{"compound": "InFe2Tm", "space_group": "Fm-3m", "method": "PBE+U", "DOS near EF (about ±0.2 eV) [states/eV per atom]": 2.311, "mean magnitude of the group velocity on the Fermi surface [10⁵ m/s]": 1.459, "spin polarisation near the Fermi level [%]": -76.48, "maximum local spin moment [μ_B]": 2.271}
{"compound": "WP2", "space_group": "C2/m", "system": "+1.6% uniaxial strain along [010], other dimensions held", "method": "GGA-PBEsol", "DOS near EF (about ±0.2 eV) [states/eV per atom]": 0.289, "strain energy per atom [meV atom⁻¹]": 3.686, "σ_uniaxial (tensile > 0) [GPa]": 5.063}
{"compound": "Fe", "space_group": "Fm-3m", "method": "GGA-PBEsol", "remark": "doubtful", "DOS near EF (about ±0.2 eV) [states/eV per atom]": 1.621, "mean magnitude of the group velocity on the Fermi surface [10⁵ m/s]": 3.771, "polycrystalline shear modulus in the Voigt-Reuss-Hill approximation [GPa]": 185.9, "Hill-averaged Young's modulus [GPa]": 467.5, "C11 [GPa]": 469.0, "C12 [GPa]": 246.4, "measured": "Fe (bcc, Im-3m): Young's modulus 200 GPa (average); Fe (α, Im-3m): shear modulus 80 GPa (298 K)"}
{"compound": "NbTaS2Se2", "space_group": "P-6m2", "method": "WC", "DOS near EF (about ±0.2 eV) [states/eV per atom]": 0.855}
{"compound": "Sn2Cu3Ag3", "space_group": "R-3m", "method": "GGA-PBE", "DOS near EF (about ±0.2 eV) [states/eV per atom]": 0.243}
{"compound": "L12 AuPd3", "space_group": "Pm-3m", "method": "GGA-PBEsol", "DOS near EF (about ±0.2 eV) [states/eV per atom]": 1.254, "mean magnitude of the group velocity on the Fermi surface [10⁵ m/s]": 2.956}
{"compound": "In2Cu3Ag", "space_group": "Amm2", "system": "biaxially strained by -1.2% in the (001) plane", "method": "GGA-PBEsol", "DOS near EF (about ±0.2 eV) [states/eV per atom]": 0.245, "half-trace of the in-plane stress tensor (compression negative) [GPa]": -1.177}
{"compound": "MoReSe4", "system": "sheet, -0.8% uniaxial strain in its plane, at right angles to a shortest lattice vector", "method": "LDA", "DOS near EF (about ±0.2 eV) [states/eV per atom]": 0.482}
{"compound": "SiGe2C", "space_group": "P-4m2", "system": "ε_[100] = +0.5%, uniaxial", "method": "GFN1-xTB (tight binding)", "DOS near EF (about ±0.2 eV) [states/eV per atom]": 0.091, "strain energy per atom [meV atom⁻¹]": 0.146, "σ_uniaxial (tensile > 0) [GPa]": 0.565}
{"compound": "Ni2PbO3", "space_group": "Cmmm", "system": "at 6 GPa", "method": "LDA", "DOS near EF (about ±0.2 eV) [states/eV per atom]": 0.686, "spin polarisation near the Fermi level [%]": -19.21, "maximum local spin moment [μ_B]": 0.156}
{"compound": "V4CN3", "space_group": "Cmmm", "system": "in the unit cell of Nb4CN3", "method": "LDA (VWN)", "DOS near EF (about ±0.2 eV) [states/eV per atom]": 0.982, "maximum local spin moment [μ_B]": 0.000}
{"compound": "manganese disulphide", "space_group": "Pnnm", "system": "ε_[100] = +0.75%, uniaxial", "method": "GGA-PBE", "DOS near EF (about ±0.2 eV) [states/eV per atom]": 0.234, "maximum local spin moment [μ_B]": 1.293, "measured": "unstrained MnS2 (pyrite, Pa-3): ordered moment 5 μB (for Mn)"}